Computed values

Co2MnAs in Fm-3m, no. 225 / r²SCAN / formation energy per atom -0.19 eV/atom
Sn4CrTi2 in Ama2, no. 40 / r²SCAN / net spin moment 0.00 Bohr magnetons per atom
Be2Zn2MgTe5 in R3m, no. 160 / r2SCAN+rVV10 / net spin moment 0.00 Bohr magnetons per atom
ZnAl3O5 in P63mc / r²SCAN / atomic volume 10.8 Å³/atom
MgEuCsF6 in Imma, no. 74 / HSE06 / theoretical smallest direct gap 4.59 eV
Sb2As2Se3 in R-3m, start: HSE06 / G0W0 from HSE06 with spin-orbit coupling / energy margin of the class assignment at the G0W0 level 0.85 eV / signed inversion gap at the G0W0 level (negative when bands are inverted) -1.08 eV / lasting inversion energy from one-shot GW -0.85 eV
Nb4Fe7Ge in P-3m1 / r²SCAN / bulk elastic modulus 173 GPa
VNiSi2 in Pnnm / r²SCAN / atomic volume 12.1 Å³/atom
VCu4O4 in P2_1/c, no. 14 / r2SCAN+U / formation energy per atom -1.17 eV/atom
NiGe4 in P3121 / r²SCAN / theoretical band gap Eg 0.00 eV
marcasite-type cobalt diselenide, (010) surface / r²SCAN / γ_surf 0.55 J m-2
V2LiO4 in Imma, no. 74 / r2SCAN+U / net spin moment 0.00 Bohr magnetons per atom